Simulation summary

HF* → F* + H* on N/Ti-terminated TiN(100) by r2SCAN+rVV10//rev-vdW-DF2 (remark: the same calculation in rev-vdW-DF2 missed its lab check; no saddle, as the path falls straight to the products; a reactant or product has no intact minimum) → maximum energy along the proposed reaction path, relative to the gas-phase reactant -0.71 eV
gas-phase dissociation SnH2(NCMe) → SnH(NCMe) + H, NCMe: acetonitrile by B2GP-PLYP-D3(BJ)//ωB97X-D3(BJ) (remark: not checked against measurements) → BDE(0 K) 2.61 eV
amorphous indium gallium oxide with an atomic In:Ga ratio of 1:1, In atom (neighbours O at 2.08, 2.15, 2.19, 2.21, 2.24 and 2.39 Å; nearest metal In at 3.18 Å; 3.15 Å from the defect) at interstitial H (charge +1; as a hydroxyl; nearest metals Ga at 2.3 Å, Ga at 2.3 Å, Ga at 2.5 Å, Ga at 2.9 Å and In at 3.2 Å) by LAK on r2SCAN geometries (remark: such values missed their lab check, which had only other elements; a learned potential made the glass) → C_Q(¹¹⁵In) 267 MHz, electric field gradient asymmetry parameter 0.49
the reaction CCHCHCCCHCC* → CCHCHCCCHC* + C* on Ir(211) by r2SCAN+rVV10//rev-vdW-DF2 (remark: not checked against measurements) → reaction energy for separately adsorbed reactants and products -0.25 eV
cubic BAs, O_As, charge state -1, 2 unpaired electrons, off-center O, free-carrier scattering neglected, defect concentration 1 × 10²⁰ cm⁻³ by r2SCAN + T-matrix and Boltzmann transport (remark: this method missed its lab check on dopants that give free carriers; leaves out scattering by the defect's spin or reorientation) → lattice thermal conductivity at 300 K with defect scattering from the mass difference only 234 W/m·K, κ_L (300 K, defect IFC perturbation only) 107 W/m·K
gaseous In(OiPr)2⁻, singlet, anion of: diisopropoxoindium by ωB97X-D3(BJ) → shortest centre–ligand In–O bond distance 2.108 angstrom, longest In–O distance from the central atom to a ligand 2.152 angstrom, θ(O–In–O) 96 °
melt-quenched Al2O3 thin film on bcc Mo(211), layer loading 51 atoms per square nanometre, mean of 2 model structures, 146 Å² cell in plane by PBEsol + Boltzmann transport (remark: the same calculation in r2SCAN missed its lab check; a learned potential made the layer) → diffuse scattering fraction 1 - p (0 for specular scattering) 0.745, (ρ_film − ρ_0)·t/2 for a thick film with two identical surfaces, averaged over current directions 8.30 μΩ cm nm, resistivity size-effect coefficient per surface, Δρ × t, thick-film limit, transport along [1-1-1] 7.35 μΩ cm nm, resistivity size-effect coefficient per surface, Δρ × t, thick-film limit, transport along [01-1] 9.25 μΩ cm nm
amorphous InGaZnO_x (In/Ga/Zn molar ratio 1/1/2), O atom (of a hydroxyl; neighbours In at 2.08 Å (which has 5 O), In at 2.28 Å (4 O), Zn at 2.29 Å (5 O); H at 0.986 Å; 0.99 Å from the defect) at interstitial H (charge -1; as a hydroxyl; nearest metals Zn at 2.3 Å, In at 2.5 Å, In at 2.8 Å, Zn at 2.8 Å and Ga at 3.1 Å) by HSE06 on r2SCAN geometries (remark: such values missed their lab check; a learned potential made the glass; it may ionize in a larger cell; metals trap two of the electrons, and in HSE06 such forms are almost never as stable as charge +1; includes a lasting rearrangement of the glass) → ¹⁷O C_Q -5.39 MHz, electric field gradient asymmetry parameter 0.78
polar orthorhombic (Pca21) Hf0.5Zr0.5O2 with Ce on 6.25% of the cation sites, polar-phase (001) in-plane lattice, ε_∥ = +1%, this phase in its lowest-energy epitaxial orientation, single quasirandom Hf15Zr15Ce2O64 supercell by r2SCAN+rVV10 → average QTAIM atomic charge of Ce 2.41 e, average QTAIM atomic charge of Hf 2.73 e, average QTAIM atomic charge of Zr 2.69 e, average QTAIM atomic charge of O -1.35 e
C (Fd-3m), C primary knock-on atom (PKA), T = 0 K, 184 atoms, CN = 4 (C), initial velocity along [-1 -0.32 -0.49], 54° off the PKA→bonded neighbor vector, impact parameter b = 0.4 Å to C 2.9 Å ahead by r2SCAN molecular dynamics (remark: not checked against measurements; run without spin, though a magnetic state lies lower) → E_stored (relaxed defects, E_PKA = 42.8 eV) 20.67 eV
4H-SiC (P6_3mc), Bi_Si, 4H structure, h site of the Si sublattice, defect charge +1, 1 × 10^20 defects per cm³, scattering by free carriers omitted, mean over directions by HSE06 (partly with r2SCAN force constants) + T-matrix and Boltzmann transport (remark: the same calculation in r2SCAN missed its lab check on dopants that give free carriers; from a small supercell, whose images affect the defect strongly) → lattice thermal conductivity at 300 K with defect scattering from the mass difference only 139 W/m·K
amorphous InGaZnO_x (In/Ga/Zn molar ratio 2/1/1), O atom (bonded to 3 In and 1 Ga; 2.60 Å from the defect) at an O vacancy holding two H (charge +2; as one H on metal and a hydroxyl; the missing O was bonded to 3 In and 1 Zn; nearest metals Zn at 1.8 Å, In at 2.1 Å, In at 2.4 Å, In at 2.4 Å and Ga at 3.8 Å) by DFT (r2SCAN) (remark: not checked against measurements; a learned potential made the glass; without the cell's charged background, about 0.2 eV higher per unit of positive charge; with the core hole its sign may differ) → initial-state chemical shift of the O 1s binding energy from its mean in the defect-free film 0.69 eV, defect-induced initial-state shift in the O 1s binding energy of the same atom 0.34 eV
surface reaction CH3NC* + O* ⟶ CH2NC* + OH* on the Mo(110) slab by r2SCAN+rVV10//rev-vdW-DF2 (remark: the same calculation in rev-vdW-DF2 missed its lab check) → activation barrier with respect to the separately adsorbed reactants 1.86 eV
InGaZnO4 (P2/m), Sn_Ga–N_O complex, cation-ordered phase, lowest-total-energy configuration at each defect charge by DD-r2SCAN (remark: not checked against measurements) → relaxation volume at charge +1, Fermi level at the top of the valence band 11.6 Å³, ΔV_rel (q = +1, E_F = E_C) 15.2 Å³
a-In-W-O with an In:W atomic ratio of 5:1 by DFT (r2SCAN) (remark: a learned potential made the glass; not checked against measurements) → mean atomic charge of In from Bader analysis 1.96 e, mean atomic charge of W from Bader analysis 3.07 e, mean atomic charge of O from Bader analysis -1.22 e
SiF* + H* → HF* + Si* on an Co/Si-terminated CoSi(100) slab by harmonic transition-state theory on rev-vdW-DF2 (remark: this method missed its lab check on barriers) → log10 of the forward reaction rate per site in s⁻¹ at unit coverages and 200 °C -2.3, log10 of the forward reaction rate per site in s⁻¹ at unit coverages and 300 °C 0.4, log10 of the forward reaction rate per site in s⁻¹ at unit coverages and 400 °C 2.3, lg(k_rev/s⁻¹) at 300 °C, site-normalised, unit coverages 9.8
CsCl-type TiRu, cell and coordinates from the r²SCAN meta-GGA by DFT (PBEsol) → ρ₀λ product (constant mean free path approximation) 15.2 ×10⁻¹⁶ Ω m²
the gas-phase dissociative ionization e⁻ + TeMe(SMe) → TeMe + SMe⁺ + 2 e⁻ by PBE0-D3(BJ)//ωB97X-D3(BJ) (remark: not checked against measurements) → reaction threshold energy from thermochemistry at 0 K 11.27 eV
β-Si3N4(0001) with 6.0 OH and 6.0 NH per nm², reaction Ru(tmm)(CO)3 → Ru(tmm)(CO)2* + CO (Ru(tmm)(CO)3 = tricarbonyl(trimethylenemethane)ruthenium) at a full inhibitor layer of bis(dimethylamino)dimethylsilane (bound by SiMe2(NMe2)2 + H* → SiC4H12N* + C2H7N; 2.0 per nm²), less one molecule per cell,, 1.50 nm² cell, gas at 10 Pa by transition-state theory on r2SCAN+rVV10 (remark: not checked against measurements; the reference layer relaxed to a lower form; the slab has a lower form; with estimated vibrations) → common logarithm of the net per-site reaction rate in s⁻¹ at 150 °C, competition from other reactions ignored -12.5, common logarithm of the net per-site reaction rate in s⁻¹ at 250 °C, competition from other reactions ignored -10.1, common logarithm of the net per-site reaction rate in s⁻¹ at 350 °C, competition from other reactions ignored -8.5
gas-phase dissociation Si(O)Me2⁺ → SiMe2 + O⁺ by ωB97M-V//ωB97X-D3(BJ) (remark: not checked against measurements) → dissociation energy at 0 K 10.93 eV
amorphous indium gallium oxide with an atomic In:Ga ratio of 1:2, O atom (bonded to 2 In and 1 Ga; to 2 In and 2 Ga without the defect; 3.64 Å from the defect) at an O vacancy (charge 0; the missing O was bonded to 2 In and 1 Ga; nearest metals Ga at 1.6 Å, In at 1.9 Å, In at 2.4 Å, Ga at 3.0 Å and Ga at 3.4 Å) by DFT (r2SCAN) (remark: such values missed their lab check; a learned potential made the glass) → ¹⁷O C_Q 5.14 MHz, electric field gradient asymmetry parameter 0.46
gaseous CuMe, name: methylcopper by PBE0-D3(BJ)//ωB97X-D3(BJ) (remark: not checked against measurements) → vertical ionisation energy (VIE) 8.69 eV, ionization energy (adiabatic) 8.56 eV, electron affinity (vertical) 0.40 eV, adiabatic electron affinity 0.44 eV, anion vertical electron detachment energy (VEDE) 0.46 eV
hydrolysis of the In–P bond in the InP cluster model In(OH)2(H2O)-PH2 by H2O in aqueous solution, 1 further explicit water, in pure water, hydrolysis by ωB97M-V/SMD//B3LYP-D4 (remark: this method missed its lab check; in ωB97M-V/SMD it lies below a neighboring minimum, so is no barrier from that side; includes the metal's uptake of water; the metal may hold too few waters) → ΔG‡(TS2) with respect to the separated reactants for In–P bond scission at 25 °C 47.3 kJ mol⁻¹
an N vacancy near the interface of SiO2 on GaN(1-100), 0.5 Å into the GaN from interface 1, total charge +1, reaction: the N vacancy + H2 → 2 H on its cations by DFT (r2SCAN) (remark: one path at one site in one model; the start is hardly a minimum; the reactants have a lower arrangement; the start differs between HSE06 and r2SCAN; only H's modes are counted, with one too many at the saddle; not checked against measurements) → zero-point vibrational energy (ZPVE) correction to the forward barrier height, with H 0.001 eV, forward-barrier shift from zero-point motion with deuterium 0.001 eV, ZPVE correction to the reverse reaction barrier with H 0.027 eV, ZPVE correction to the reverse reaction barrier with D 0.019 eV, zero-point energy correction to the reaction energy, with hydrogen -0.026 eV, zero-point energy contribution to ΔE of reaction, with deuterium -0.018 eV
reaction NiCp2(g) + 3 SiH2I2(g) → NiSi2(s) + 2 CpH(g) + SiI2(g) + 4 HI(g) by ωB97M(2) with measured sublimation enthalpies and rev-vdW-DF2's formation energy of the solid (remark: the same calculation in ωB97M-V missed its lab check) → reaction enthalpy at 298 K 2.83 eV
Al (Fm-3m), hop of a single Pd impurity into an adjacent Al vacancy, jump distance 2.83 Å, fractional displacement (0, 0.5, 0.5) by RPBE (remark: not checked against measurements) → energy barrier E_b 0.76 eV
orthorhombic Hf0.5Zr0.5O2(100)/amorphous SiO2 stack, Zr atom (bonded to 6 O at 1.99 to 2.20 Å; 2.4 Å from the defect's centre; 3.8 Å into the orthorhombic Hf0.5Zr0.5O2 from the interface) at an O vacancy (charge +2; 3.0 Å into the orthorhombic Hf0.5Zr0.5O2 from the interface) in a stack by HSE06 ΔSCF (remark: atoms' shifts narrowly missed their lab check; one small model of the interface; the alloy is an ordered stand-in) → core-level Zr 3d binding-energy shift (relative to the mean line inside the orthorhombic Hf0.5Zr0.5O2 without the defect) 0.34 eV
α-Al2O3 (0001) (hydroxylated, bridging OH: 15.3 nm⁻²), surface O atom (bonded to 2 H and 2 Al; donating an H bond to I, donating 2 H bonds to O; level with the adsorbate-free surface's top heavy atom) beside reacted HI (split into I (with no bond to the surface) and H (on O)), coverage = 0.73/nm2 by r2SCAN on r2SCAN+rVV10 geometries (remark: other products may be lower) → net Bader charge of the oxygen atom in the ground state -1.48 e, Q_Bader of O (final state, incl. core-hole charge) -0.96 e
beryllium–chromium neutral-atom pair in isolation, energies in the center-of-mass system, collision at zero impact parameter, lowest state found by scalar-relativistic CCSD(T) (remark: not checked against measurements) → classical turning point at 1000 eV 0.2865 angstrom, classical turning point at 3000 eV 0.1685 angstrom
RhPb (P6/mmm), r2SCAN structure by DFT (PBEsol) → ρλ along the a axis at constant λ 48.0 ×10⁻¹⁶ Ω m², product of bulk resistivity and electron mean free path for current along c, with constant mean free path 6.52 ×10⁻¹⁶ Ω m², resistivity × mean free path (constant MFP, based on direction-averaged conductivity) 15.4 ×10⁻¹⁶ Ω m²
gas-phase reaction MoO2Cl2 + HF → MoO2FCl + HCl by ωB97M-V//PBE0-D3(BJ) (remark: not checked against measurements; the barrier from the reactants' complex may be much higher) → Δ‡H (one step, 298 K, from separated reactants) 38.4 kJ mol⁻¹, Gibbs free energy of activation at 298 K and 1 bar (one step, relative to separated reactants) 81 kJ mol⁻¹, Gibbs free energy of activation at 500 K and 1 bar (one step, relative to separated reactants) 111 kJ mol⁻¹, Gibbs free energy of activation at 700 K and 1 bar (one step, relative to separated reactants) 141 kJ mol⁻¹
amorphous SiO2 with 4.1 Si-CH3 per nm², etch step (*O)2Si(CH3)2 + HF(g) + NH3(g) → (*O)2SiF(CH3) + CH4(g) + NH3(g) (HF replacing CH3, with NH3 as the proton's relay), at the Si that starts bonded to O at 1.64, O at 1.65, C at 1.84 and C at 1.85 Å, whose 1.84 Å bond breaks, 1.45 nm² cell by transition-state theory on HSE06-D3(BJ)//r2SCAN+rVV10 with a ωB97M-V cluster correction (remark: r2SCAN+rVV10 missed its lab check on barriers; a higher saddle may lie on the way; may include the release of crowding strain; one patch of a glass that a learned potential made; one site of one small amorphous model) → decadic logarithm of the barrier-crossing rate constant in s⁻¹ from the adsorbed state at 25 °C -14.5, decadic logarithm of the barrier-crossing rate constant in s⁻¹ from the adsorbed state at 250 °C -3.6, decadic logarithm of the barrier-crossing rate constant in s⁻¹ from the adsorbed state at 600 °C 2.2